Computed values

## La3AgSnS7 (P63)
r2SCAN results
average net Bader charge per Ag atom: 0.25 e
average net Bader charge per La atom: 1.96 e
average net Bader charge per Sn atom: 1.60 e
average net Bader charge per S atom: -1.10 e

## tetragonal lanthanum palladium antimonide LaPdSb2 (P4/nmm)
r²SCAN+rVV10 results
mean atoms-in-molecules (AIM) basin volume for La: 22.5 Å3
mean atoms-in-molecules (AIM) basin volume for Pd: 19.5 Å3
mean atoms-in-molecules (AIM) basin volume for Sb: 30.2 Å3

## stannite Cu2CdSiTe4
GW (G0W0@r²SCAN) results
Z_VBM: 0.73
quasi-particle pole strength at the conduction band bottom: 0.77

## rhombohedral potassium hexahydroxoplumbate(IV) (K2Pb(OH)6) (R-3)
r2SCAN results
oxygen electric field gradient (Vzz): -10.7 ×10²¹ V/m²
EFG asymmetry parameter η at the O site: 0.85
magnitude of the O quadrupole coupling constant: 6.62 MHz
highest pure quadrupole resonance frequency of oxygen: 1.80 MHz
hydrogen electric field gradient (Vzz): 3.56 ×10²¹ V/m²
EFG asymmetry parameter η at the H site: 0.05

## tetragonal copper zinc phosphide Cu5ZnP (P4/mmm)
r2SCAN results
average net Bader charge per Cu atom: 0.09 e
average net Bader charge per Zn atom: 0.19 e
average net Bader charge per P atom: -0.61 e

## tetragonal cesium ruthenium arsenide CsRu2As2 (I4/mmm)
r2SCAN results
mean interband ε″ (800–2500 nm): 7.4

## orthorhombic sodium palladium tin oxide NaPdSnO4 (Imma)
r2SCAN results
nearest-neighbour Pd–O distance: 2.06 Å
nearest-neighbour Sn–O distance: 2.07 Å
nearest-neighbour Na–O distance: 2.19 Å

## BiMgGa2O6 (C2/c)
r2SCAN results
C44: 70.6 GPa
C55: 63.3 GPa
C66: 41.3 GPa
C15: 6.6 GPa
C25: 15.5 GPa
C35: -2.6 GPa

## tetragonal strontium gallium antimonide Sr5Ga2Sb (I4/mcm)
r2SCAN results
total spin moment M_spin with spin–orbit coupling (SOC): 2.28 μB per formula unit

## orthorhombic barium magnesium tin arsenide BaMgSnAs2 (Cmc21)
r²SCAN+rVV10 results
magnitude of the Mg quadrupole coupling constant: 2.06 MHz
highest pure quadrupole resonance frequency of magnesium: 0.610 MHz
tin electric field gradient (Vzz): -15.5 ×10²¹ V/m²
EFG asymmetry parameter η at the Sn site: 0.26

## rhombohedral Na2Mn3I2Cl6 (R-3m)
r²SCAN+U+rVV10 shifted to the HSE06 gap results
n(0): 1.83
high-frequency dielectric constant: 3.37
real part of the complex refractive index at 589 nm: 1.88
Δn(λ → ∞): 0.030
refractive-index anisotropy at 589 nm: 0.035
Abbe number: 29

## tetragonal HfSbAs (P4/nmm)
r2SCAN results
400–700 nm absorption cross section per volume of a sphere in water in the small-particle limit: 11 μm²/μm³
700–1350 nm absorption cross section per volume of a sphere in water in the small-particle limit: 4.8 μm²/μm³

## La6Au2C (P21/c)
r2SCAN results
number of electrons per f.u. not assigned to any atom: 0.16

## cubic V3Fe5 intermetallic (Im-3m)
r2SCAN results
R(450 nm): 52 %
R(550 nm): 51 %
R(633 nm): 52 %
R(650 nm): 53 %

## orthorhombic La6YIn5 intermetallic (Cmmm)
r2SCAN results
net magnetization: 0.13 Bohr magnetons per atom

## tetragonal Sc3TaPt12 intermetallic (P4/mmm)
r2SCAN results
C11: 336 GPa
C12: 180 GPa
C13: 181 GPa
C33: 330 GPa
C44: 128 GPa
C66: 129 GPa